strontium copper hafnium selenide Sr₂Cu₂HfSe₅ (C2/m, #12), (010) facet, 6.0 Å slab; optPBE-vdW; calculated energy gap 0.00 eV
Cs₂VCl₄Br₂ (I4/mmm, #139); PBEsol; magnetization M 0.11 μB per atom
zirconium oxide Zr₃O, (11-20) surface slab, approximately 11 Å thick; rev-vdW-DF2; electron work function 3.55 eV
Ru₂P₃N (Pm, #6); OFR2; volume per atom 13.0 Å^3/atom